Ru (0001) surface, t_film = 12.9 Å
functional: DFT-LDA
density of states N(E) averaged over approximately E_F ± 0.2 eV: 1.026 states/eV per atom